Computed values

Task: estimate the r2SCAN + spin-orbit coupling + Boltzmann transport result for NbRh3 in P63/mmc (remark: the same calculation in r2SCAN missed its lab check).
Answer: electron-phonon resistivity at 295 K along [100] 11.5 μΩ-cm, ρ_c(295 K), phonon-limited 10.8 μΩ-cm and direction-averaged phonon-limited resistivity at 295 K 11.3 μΩ-cm

Task: estimate the PBEsol + Boltzmann transport result for CaNi2Si in P63/mmc (remark: the same calculation in r2SCAN missed its lab check).
Answer: electron-phonon resistivity at 295 K along [100] 8.04 μΩ-cm, ρ_c(295 K), phonon-limited 42.6 μΩ-cm and direction-averaged phonon-limited resistivity at 295 K 11.0 μΩ-cm

Task: estimate the RPBE + Boltzmann transport with electron-phonon scattering result for LiRuGa2 in Fm-3m (remark: the same calculation in r2SCAN missed its lab check).
Answer: intrinsic (phonon-limited) resistivity ρ at 295 K 20.7 μΩ-cm and carrier mean free path of the electrons at 295 K, as the ρλ product over the electron-phonon resistivity 4.31 nm

Task: estimate the PBEsol + Boltzmann transport result for D022 Al3Hf (Strukturbericht D0_22) (remark: the same calculation in r2SCAN missed its lab check).
Answer: electron-phonon resistivity at 295 K along [100] 9.52 μΩ-cm, ρ_c(295 K), phonon-limited 10.2 μΩ-cm and direction-averaged phonon-limited resistivity at 295 K 9.73 μΩ-cm

Task: estimate the r2SCAN + spin-orbit coupling + Boltzmann transport result for dicopper antimonide in P4/nmm (remark: the same calculation in r2SCAN missed its lab check).
Answer: electron-phonon resistivity at 295 K along [100] 9.05 μΩ-cm, ρ_c(295 K), phonon-limited 11.9 μΩ-cm and direction-averaged phonon-limited resistivity at 295 K 9.84 μΩ-cm